DFT results

Within PBEsol on r²SCAN+rVV10 geometries, wurtzite AlN with B replacing Al at the 180° domain wall on (10-10) (zigzag-type IDB*, defect charge state 0, defect coverage of one per 93 Å² of wall) (remark: not checked against measurements) is found to have a binding energy to the wall (positive if they attract) of 0.140 eV and a size of its energy difference between the two domains of 0.000 eV. Within r²SCAN on r²SCAN+rVV10 geometries, paired Al_Hf and V_O at the 180° DW on (010) in o-HfO₂ (Pca2_1) (tetragonal mode flipped at the wall with zero polar-layer shift (local Pbca stacking), total defect charge +1, sites (0, 0, 0) and (0.25, -0.25, 0.25) of the nonpolar prototype cell, 3-fold O site, areal pair density 1/(53 Å²)) (remark: not checked against measurements; uncorrected for its images' field, which can attract the wall) is found to have a binding energy to the wall (positive if they attract) of -0.004 eV and a size of its energy difference between the two domains of 0.001 eV. a vacancy of N at the 180° domain wall on (10-10) in wurtzite AlN (the zigzag inversion boundary IDB*, charge +1, one defect per 93 Å² of wall) was studied in r²SCAN+rVV10 (remark: not checked against measurements; uncorrected for its images' field, which can attract the wall), where its binding energy to the wall (positive if they attract) equals 0.226 eV and its size of its energy difference between the two domains equals 0.000 eV. an interstitial O at the 180° domain wall on (010) in polar orthorhombic (Pca21) HfO2 (tetragonal mode in antiphase across the wall, in-register polar layers (Pbca-like), -2 charge state, defect position (0, 0, 0.5) in nonpolar parent cell units, one defect every 53 Å² of wall) was studied in r²SCAN+rVV10 (remark: not checked against measurements; the defect partly reverses its neighbours; the defect changes its form as the wall passes; a layer can be half reversed, so the wall's places are only nominal; the extra O can hold its layer partly reversed; uncorrected for its images' field, which can attract the wall), where its binding energy to the wall (positive if they attract) equals 0.018 eV. F substituting for O at a (11-20)-oriented 180° domain wall in R3c LiNbO₃ (Y domain wall, defect in charge state +1 at fractional (0.25, 0.625, 0.875) of the non-polar rhombohedral parent cell, 82 Å² of wall area per defect) was studied in r²SCAN on r²SCAN+rVV10 geometries (remark: not checked against measurements; uncorrected for its images' field, which can attract the wall), where its binding energy to the wall (positive if they attract) equals -0.023 eV and its size of its energy difference between the two domains equals 0.018 eV. Within r²SCAN+rVV10, Y-doped 180° (010) domain wall (Y on the Hf site) in the polar orthorhombic Pca2_1 phase of Hf₀.₅Zr₀.₅O₂ (with the tetragonal pattern kept and the polar layers in register, cations ordered in planes that alternate along c, at -2% biaxial strain across the polar axis, charge -1, defect at (0, 0, 0) of the non-polar parent's cell, one defect per 53 Å² of wall) (remark: not checked against measurements; the periodic cell distorts the wall's potential step; a lower state, in which the wall leaves or distant rows reverse, isn't counted; uncorrected for its images' field, which can attract the wall) is found to have a binding energy to the wall (positive if they attract) of 0.349 eV. Fe replacing Ti at the 180° (100) DW in tetragonal-phase BaTiO₃ (a and b fixed to the SrTiO₃ lattice, q = -1, defect site (0.5, 0.5, 0.5) in the paraelectric reference cell, 65 Å² of wall per defect) was studied in r²SCAN on r²SCAN+rVV10 geometries (remark: not checked against measurements; uncorrected for its images' field, which can attract the wall), where its binding energy to the wall (positive if they attract) equals 0.010 eV and its size of its energy difference between the two domains equals 0.000 eV. Sr-doped 180° (010) domain wall (Sr on the Zr site) in the polar orthorhombic Pca2_1 phase of ZrO₂ (tetragonal motif maintained across the boundary, polar layers not offset, defect with charge -2 at (0, 0, 0) in the paraelectric parent cell, 54 Å² of boundary per defect) was studied in r²SCAN on r²SCAN+rVV10 geometries (remark: not checked against measurements; the periodic cell distorts the wall's potential step; the wall slides freely from some places; uncorrected for its images' field, which can attract the wall), where its binding energy to the wall (positive if they attract) equals 0.178 eV. Si-doped 180° (010) domain wall (Si on the Hf site) in the polar orthorhombic Pca2_1 phase of HfO₂ (tetragonal mode in antiphase across the wall, in-register polar layers (Pbca-like), 0 charge state, defect position (0, 0, 0) in nonpolar parent cell units, one defect every 53 Å² of wall) was studied in HSE06 on r²SCAN+rVV10 geometries (remark: not checked against measurements), where its binding energy to the wall (positive if they attract) equals 0.007 eV and its size of its energy difference between the two domains equals 0.001 eV. Mg in place of Ga paired with Hf in place of Ga at the 180° domain wall on (10-10) in wurtzite GaN (the zigzag inversion boundary IDB*, charge 0, defect at (0.333, 0.667, 0) and (-0.333, 0.333, -0.5) of the non-polar parent's cell, one defect per 99 Å² of wall) was studied in LDA on r²SCAN+rVV10 geometries (remark: not checked against measurements; a deeper place may be missing), where its binding energy to the wall (positive if they attract) equals 0.104 eV. Within r²SCAN+rVV10, a vacant O site at the 180° domain wall lying in the (100) plane of the polar o-phase (Pca2₁) of Hf₀.₅Zr₀.₅O₂ (polar layers in register with no change of tetragonal pattern, alternating cation planes normal to c, defect with q = 0 at (0.25, 0.25, 0.25) referred to the non-polar parent cell, O site in 4-fold coordination, domain boundary area of 51 Å² per defect) (remark: not checked against measurements; the fixed cell favours places midway through a step) is found to have a binding energy to the wall (positive if they attract) of 0.015 eV. a vacant O site at the 180° domain wall lying in the (100) plane of the polar o-phase (Pca2₁) of ZrO₂ (tetragonal mode in phase across the wall, in-register polar layers, +2 charge state, defect position (0.25, 0.75, 0.25) in nonpolar parent cell units, O site of coordination number 3, one defect every 51 Å² of wall) was studied in PBEsol on r²SCAN+rVV10 geometries (remark: not checked against measurements; the defect changes its form as the wall passes; a layer can be half reversed, so the wall's places are only nominal; the wall slides freely from some places; the fixed cell favours places midway through a step; uncorrected for its images' field, which can attract the wall), where its binding energy to the wall (positive if they attract) equals 0.494 eV. Within PBEsol on r²SCAN+rVV10 geometries, Sr in place of Zn at the 180° domain wall on (21-30) in wurtzite ZnO (an IDB* with a kink every 2½ cells, whose step moves those kinks, charge 0, one defect per 89 Å² of wall) (remark: not checked against measurements) is found to have a binding energy to the wall (positive if they attract) of 0.118 eV and a size of its energy difference between the two domains of 0.000 eV. Within LDA on r²SCAN+rVV10 geometries, wurtzite GaN with B replacing Ga at the 180° domain wall on (10-10) (zigzag-type IDB*, defect charge state 0, defect coverage of one per 99 Å² of wall) (remark: not checked against measurements) is found to have a binding energy to the wall (positive if they attract) of 0.178 eV and a size of its energy difference between the two domains of 0.000 eV. Within HSE06 on r²SCAN+rVV10 geometries, Si in place of Al at the 180° domain wall on (10-10) in wurtzite AlN (the zigzag inversion boundary IDB*, at +2% biaxial strain across the polar axis, charge +1, one defect per 93 Å² of wall) (remark: not checked against measurements; uncorrected for its images' field, which can attract the wall) is found to have a binding energy to the wall (positive if they attract) of 0.079 eV and a size of its energy difference between the two domains of 0.000 eV. H⁺ attached to O at the 180° (010) DW in polar o-phase HfO₂ (Pca2_1) (Pbca-type wall with reversed tetragonal displacements and in-register polar layers, defect of charge +1 at fractional coordinates (0.25, 0.75, 0.25) of the nonpolar parent, 3-fold oxygen site, wall area per defect 53 Å²) was studied in r²SCAN+rVV10 (remark: not checked against measurements; uncorrected for its images' field, which can attract the wall), where its binding energy to the wall (positive if they attract) equals 0.012 eV and its size of its energy difference between the two domains equals 0.000 eV. Within PBEsol on r²SCAN+rVV10 geometries, Al in place of Ti at the 180° domain wall on (100) in tetragonal BaTiO3 (with a and b clamped to SrTiO3, charge -1, defect at (0.5, 0.5, 0.5) of the non-polar parent's cell, one defect per 65 Å² of wall) (remark: not checked against measurements; uncorrected for its images' field, which can attract the wall) is found to have a binding energy to the wall (positive if they attract) of 0.011 eV and a size of its energy difference between the two domains of 0.001 eV. wurtzite AlN with Ba replacing Al at the 180° domain wall on (10-10) (zigzag-type IDB*, defect charge state -1, defect coverage of one per 93 Å² of wall) was studied in r²SCAN+rVV10 (remark: not checked against measurements; a deeper place may be missing; uncorrected for its images' field, which can attract the wall), where its binding energy to the wall (positive if they attract) equals 0.117 eV. Within HSE06 on r²SCAN+rVV10 geometries, a 180° domain wall on (10-10) in wurtzite-type GaN containing a N vacancy (zigzag-type IDB*, defect charge state +3, defect coverage of one per 99 Å² of wall) (remark: not checked against measurements; uncorrected for its images' field, which can attract the wall) is found to have a binding energy to the wall (positive if they attract) of 0.460 eV and a size of its energy difference between the two domains of 0.000 eV. Within PBEsol on r²SCAN+rVV10 geometries, a 180° domain wall on (21-30) in wurtzite-type ZnO containing an O vacancy (array of kinks spaced 2.5 cells apart on an IDB*, wall moves as the kinks move, defect of charge 0, wall area 89 Å²/defect) (remark: not checked against measurements) is found to have a binding energy to the wall (positive if they attract) of 0.102 eV and a size of its energy difference between the two domains of 0.000 eV. Within r²SCAN on r²SCAN+rVV10 geometries, Mn in place of Ti at the 180° domain wall on (100) in tetragonal PbTiO3 (with a and b clamped to SrTiO3, charge 0, defect at (0.5, 0.5, 0.5) of the non-polar parent's cell, one defect per 65 Å² of wall) (remark: not checked against measurements) is found to have a binding energy to the wall (positive if they attract) of 0.104 eV and a size of its energy difference between the two domains of 0.001 eV. Within PBEsol on r²SCAN+rVV10 geometries, Ta in place of Hf paired with N in place of O at the 180° domain wall on (010) in polar orthorhombic (Pca21) Hf0.5Zr0.5O2 (with the tetragonal pattern reversed and the polar layers in register, which is locally Pbca, cations ordered in planes that alternate along c, charge 0, defect at (0, 0, 0) and (0.25, -0.25, -0.25) of the non-polar parent's cell, 3-fold O site, one defect per 53 Å² of wall) (remark: not checked against measurements) is found to have a binding energy to the wall (positive if they attract) of -0.004 eV and a size of its energy difference between the two domains of 0.333 eV. Within r²SCAN+rVV10, La-doped 180° (010) domain wall (La on the Hf site) in the polar orthorhombic Pca2_1 phase of Hf₀.₅Zr₀.₅O₂ (sign change of the tetragonal order parameter at a locally Pbca wall, polar sheets in register, layer-by-layer cation order along c, charge -1 defect at (x, y, z) = (0, 0, 0) of the nonpolar parent cell, one every 53 Å² of wall) (remark: not checked against measurements; uncorrected for its images' field, which can attract the wall) is found to have a binding energy to the wall (positive if they attract) of 0.078 eV and a size of its energy difference between the two domains of 0.000 eV. Within LDA on r²SCAN+rVV10 geometries, Y in place of Hf at the 180° domain wall on (010) in polar orthorhombic (Pca21) HfO2 (with the tetragonal pattern kept and the polar layers in register, charge -1, defect at (0, 0, 0) of the non-polar parent's cell, one defect per 53 Å² of wall) (remark: not checked against measurements; uncorrected for its images' field, which can attract the wall) is found to have a binding energy to the wall (positive if they attract) of 0.029 eV and a size of its energy difference between the two domains of 0.002 eV.